K$_{2}$Li$_{2}$SnTe$_{4}$, (110) surface slab, thickness ≈ 9 Å, indices referred to the ordered cell, Se substituted for the outermost Te / N12-SX / electron affinity χ 3.49 eV